First-principles data

r2SCAN+rVV10 run on one Cr atom on free-standing monolayer 1H-MoS2 with Re in place of one Mo, at the transition state for passing through (remark: the top is a crossing of two electronic states) finished: nearest-neighbor Cr–S distance = 2.30 angstrom, deformation energy, E_def, of the 2D sheet = 3.92 eV